PBEsol + Landauer transport run on Mn at the (11-21)[1-100] symmetric tilt grain boundary in hcp Ru, substituting for Ru, 2.39 solute atoms per nm² (remark: the same calculation in r2SCAN missed its lab check on pure metals' clean boundaries; the functionals differ widely on the added resistance; what a magnetic solute adds depends strongly on the functional; may not be converged) finished: excess specific resistance relative to the clean boundary = 0.048 fΩ m², specific resistance (resistance × area) = 0.446 fΩ m², ⟨R⟩, average electron reflection probability = 41.0 %, area-normalized Landauer conductance = 0.9205 ×10¹⁵ S/m²
LAK + Landauer transport run on Cu substituting for Al at the Σ3 (112)[1-10] symmetric tilt grain boundary in CsCl-type RuAl, 4.59 solute atoms per nm² (remark: the same calculation in r2SCAN missed its lab check on pure metals' clean boundaries; a lower, rearranged form isn't counted; may not be converged) finished: excess specific resistance relative to the clean boundary = 0.42 fΩ m², specific resistance (resistance × area) = 1.12 fΩ m², ⟨R⟩, average electron reflection probability = 60.4 %, area-normalized Landauer conductance = 0.5405 ×10¹⁵ S/m²
PBEsol + Landauer transport run on P substituting for Al at the Σ5 (310)[001] symmetric tilt grain boundary in CsCl-type NiAl, 3.86 solute atoms per nm² (remark: the same calculation in r2SCAN missed its lab check on pure metals' clean boundaries; the solute changed the boundary's structure; may not be converged) finished: excess specific resistance relative to the clean boundary = 0.375 fΩ m², specific resistance (resistance × area) = 0.931 fΩ m², ⟨R⟩, average electron reflection probability = 48.3 %, area-normalized Landauer conductance = 0.5194 ×10¹⁵ S/m²
r2SCAN + Landauer transport run on interstitial hydrogen impurity at the [001]-axis Σ5 (310) symmetric tilt boundary in Cu3Au-type Al3Sc, number of solute atoms per unit GB area = 0.95 nm⁻² (remark: this method missed its lab check on pure metals' clean boundaries; may not be converged) finished: excess specific resistance relative to the clean boundary = 0.070 fΩ m², specific resistance (resistance × area) = 1.86 fΩ m², ⟨R⟩, average electron reflection probability = 51.9 %, area-normalized Landauer conductance = 0.2787 ×10¹⁵ S/m²
r2SCAN + Landauer transport run on substitutional Co on Si sites at the (011) twin boundary in C54 TiSi2, 3.53 nm⁻² solute, setting a < b < c (remark: this method missed its lab check on pure metals' clean boundaries; what a magnetic solute adds depends strongly on the functional; the functionals differ on the solute's moment; may not be converged) finished: excess specific resistance relative to the clean boundary = 0.917 fΩ m², specific resistance (resistance × area) = 1.74 fΩ m², ⟨R⟩, average electron reflection probability = 51.6 %, area-normalized Landauer conductance = 0.2960 ×10¹⁵ S/m²
LAK + Landauer transport run on Sc at the Σ11 (113) symmetric tilt boundary about [1-10] in fcc Rh, sitting substitutionally on Rh positions, solute excess counted as 8.35 solute atoms per nm² (remark: the same calculation in r2SCAN missed its lab check on pure metals' clean boundaries; may not be converged) finished: excess specific resistance relative to the clean boundary = 0.772 fΩ m², specific resistance (resistance × area) = 0.958 fΩ m², ⟨R⟩, average electron reflection probability = 69.5 %, area-normalized Landauer conductance = 0.7252 ×10¹⁵ S/m²
PBEsol + Landauer transport run on [1-10]-axis Σ11 (332) symmetric tilt CSL boundary with chlorine solute atoms in body-centred cubic molybdenum, interstitial impurity, 4.3 impurity atoms per nm² (remark: the same calculation in r2SCAN missed its lab check on pure metals' clean boundaries; may not be converged) finished: excess specific resistance relative to the clean boundary = 0.070 fΩ m², specific resistance (resistance × area) = 0.956 fΩ m², ⟨R⟩, average electron reflection probability = 54.3 %, area-normalized Landauer conductance = 0.5685 ×10¹⁵ S/m²
r2SCAN + Landauer transport run on Ta solute at the Σ9 (221)[1-10] STGB in fcc Cu, sitting substitutionally on Cu positions, solute excess counted as 1.3 solute atoms per nm² (remark: this method missed its lab check on pure metals' clean boundaries; may not be converged) finished: excess specific resistance relative to the clean boundary = 0.22 fΩ m², specific resistance (resistance × area) = 0.470 fΩ m², ⟨R⟩, average electron reflection probability = 34.9 %, area-normalized Landauer conductance = 0.7419 ×10¹⁵ S/m²